Simulation summary

interstitial Mo in amorphous TeO2 (charge q = +5, EF − E_VBM = Eg/2, mean of the per-cell minimum-energy sites) was studied in r2SCAN meta-GGA (remark: not checked against measurements; a learned potential made the glass), where its solution energy (against bulk Mo) equals -0.76 eV and its solution energy (against a free Mo atom) equals -6.37 eV.